Simulation summary

Crystal & System & Theory & Remark & Result \\
\hline
Li-substituted wurtzite ZnO, 8.33% on cation sites, with 4.17% of O sites vacant to compensate & stress-free, one quasi-random Zn44Li4O46 cell & r2SCAN+rVV10 & not checked against measurements & a 3.228 Å; c 5.203 Å \\
an isolated pair of neutral He and Cs atoms & lowest electronic state found, positive if the Cs end is positive & scalar-relativistic r2SCAN & - & dipole moment function μ(R) at R = 0.35 Å 1.76 D; dipole moment function μ(R) at R = 0.4 Å 2.23 D; dipole moment function μ(R) at R = 0.45 Å 2.45 D; dipole moment function μ(R) at R = 0.5 Å 1.47 D; dipole moment function μ(R) at R = 0.6 Å -0.90 D; dipole moment function μ(R) at R = 0.7 Å 0.28 D \\
hexagonal BN & point defect V$_{\mathrm{B}}$, at the measured lattice, charge -1, spin 1, about D3h symmetry, nucleus: B with 3 N at 1.43 to 1.45 Å, 3.81 Å from the atom with the most spin, mean of 3 alike & PBEsol on HSE06 geometries & - & ¹¹B isotropic HFCC -0.60 MHz; A$_{dip}$(¹¹B) (A∥ = A$_{iso}$ + 2A_dip) 0.29 MHz; nuclear quadrupole coupling constant of ¹¹B 3.42 MHz; N↑ − N↓ in the atom's Voronoi cell -0.002 electrons \\
Pca2₁ Hf$_{0.5}$Zr$_{0.5}$O$_2$ with 6.25% Ti on the cation sites & (001) film at 0% biaxial strain, one quasi-random Hf15Zr15Ti2O64 cell, uniform polarization reversal with the polar and spacer layers swapping roles & HSE06 on r2SCAN+rVV10 geometries & - & calculated energy band gap (at the transition state) 4.90 eV \\
an isolated pair of neutral Kr and Mo atoms & lowest electronic state found, relative to the separate atoms & scalar-relativistic ωB97M-V & not checked against measurements & potential energy of interaction with the atoms 3.5 Å apart 0.063 eV \\
wurtzite GaN with Sc on 41.7% of the cation sites, with the dopants filling whole columns along c & stress-free, Ga28Sc20N48 cell, uniform polarization reversal through the layered hexagonal structure & r2SCAN & the same calculation in r2SCAN+rVV10 missed its lab check; real films switch at far lower fields & intrinsic switching field from the maximum slope of the energy path, forward 18.4 MV/cm; E$_c$,int from the path's maximum slope, backward direction 18.5 MV/cm \\
reaction Ir(C2H4)2(acac)* + O* → Ir(CH3C(O)CC(CH3)O)(C2H4)2* + OH* on Ir(111) & acac: acetylacetonate & rev-vdW-DF2 & this method puts whole depositions too far uphill & reaction energy for separately adsorbed reactants and products -0.19 eV \\
gas-phase reaction Hf(vinyl)Cl3 → HfHCl3 + C2H2 & - & PBE0-D3(BJ) & not checked against measurements; the saddle lies below the separated products & one-step enthalpy of the transition state relative to the reactants at 298 K 183.1 kJ/mol; entropy change from reactants to transition state at 298 K and 1 bar, one step -11 J/(mol K) \\
two-step thermal ALD of Rh on Rh(111), with a (cyclopentadienyl)dicarbonylrhodium dose followed by an O$_2$ dose & doses: 10 Pa for 2 s then 100 Pa for 10 s, with 5 s purges & a mean-field microkinetic model on RPBE//rev-vdW-DF2 (worse than guessing on published processes) & this model missed its lab check; the model has no sink for the precursor's carbon, so any that stays limits growth; self-limited growth; the outcome rests on a by-product's vapour pressure, which is very unsure & net Rh loading per cycle at T = 400 °C 2.8 atoms/nm² \\
monoclinic (P21/c) HfO$_2$ with La on 3.12% of cation sites and F on 1.56% of anion sites & stress-free, one quasi-random Hf31LaO63F cell & PBEsol & not checked against measurements & average high-frequency dielectric constant ε$_∞$ 4.92 \\
the reaction iPr-amd* → CH3CH(CH3)NC(CH2)NCH(CH3)CH3* + H* on Si-terminated CoSi2(111) & iPr-amd: N,N'-diisopropylacetamidinate & rev-vdW-DF2 & not checked against measurements & reaction energy for separately adsorbed reactants and products 0.18 eV \\
BaTiO$_3$ in its perovskite form & (001) film at -3% biaxial strain, space group P4mm, pseudocubic axes a ≤ b & LDA & not checked against measurements; the cell is polar, so this may be a frozen ferroelectric's response & ionic polarization calculated from formal charges 28.9 μC/cm2 \\